DFT results

Im-3m W(110) on F-43m CuI(100)
functional: r2SCAN+rVV10
remark: this method failed a lab check: work of separation
ideal work of separation: 1.84 J/m^2

Sn (101) [I41/amd] on top of MgB7 (011) [Imma]
functional: r2SCAN+rVV10
remark: this method failed a lab check: work of separation
ideal work of separation: 1.94 J/m^2

Rb2PtS2 (001) [Immm] on top of SnO2 (100) [P42/mnm]
functional: r2SCAN+rVV10
ideal work of separation: 0.716 J/m^2
shortest interatomic distance across the interface: 2.74 Å
interfacial dipole energy: -4.12 eV

Fd-3m TiW(100) [bcc (100)] on P21212 As2SO6(001)
functional: r2SCAN+rVV10
remark: this method failed a lab check: work of separation
ideal work of separation: 2.34 J/m^2

TiN(001) on TaN(10−10) (tungsten carbide structure)
functional: r2SCAN+rVV10
ideal work of separation: 1.66 J/m^2
interfacial work of adhesion (bounded above by 2γ of the metal): 1.66 J/m^2
contact angle (CA): 94.0 deg
interfacial spacing d: 2.28 Å

LiAlGe (110) [F-43m] on top of MgF2 (110) [P42/mnm]
functional: r2SCAN+rVV10
ideal work of separation: 0.513 J/m^2
shortest interatomic distance across the interface: 1.81 Å
interfacial dipole energy: -0.0567 eV

In2S3 (001) [I41/amd] on top of AgCl (100) [Fm-3m]
functional: r2SCAN+rVV10
ideal work of separation: 0.795 J/m^2
shortest interatomic distance across the interface: 2.56 Å
interfacial dipole energy: -0.00438 eV

In (101) on a SrSnO3 (001) (orthorhombic perovskite structure) substrate
functional: r2SCAN+rVV10
remark: this method failed a lab check: a work of adhesion's change between two substrates
ideal work of separation: 1.12 J/m^2
interfacial work of adhesion (bounded above by 2γ of the metal): 1.03 J/m^2
contact angle (CA): 0 deg

Zr (0001) [P63/mmc] on top of Ta (110) [Im-3m]
functional: r2SCAN+rVV10
ideal work of separation: 4.14 J/m^2
shortest interatomic distance across the interface: 2.73 Å
contact potential difference Φ(Zr) − Φ(Ta): -0.571 eV

P4/nmm LiOH(001) on I-42d MgGeP2(001)
functional: r2SCAN+rVV10
ideal work of separation: 0.408 J/m^2
shortest interatomic distance across the interface: 2.09 Å
interfacial dipole energy: -2.46 eV

LaAlO3 (100) [Pm-3m] on top of MgTe (11-20) [P63mc]
functional: r2SCAN+rVV10
ideal work of separation: 0.975 J/m^2
shortest interatomic distance across the interface: 1.88 Å
interfacial dipole energy: -1.01 eV

Fm-3m Al(111) on Pm-3m ZrRh3(111)
functional: r2SCAN+rVV10
ideal work of separation: 4.82 J/m^2
shortest interatomic distance across the interface: 2.49 Å
contact potential difference Φ(Al) − Φ(ZrRh3): -0.484 eV